At the r2SCAN level, orthorhombic Yb$_4$Cu$_2$Sn$_5$ intermetallic [Pmmn, #59] shows a theoretical band gap with spin-orbit coupling of 0.00 eV. According to r2SCAN+rVV10, triclinic KInPuCl$_5$ (potassium indium plutonium chloride) [P$\bar{1}$, #2] has a magnetisation of 0.23 T.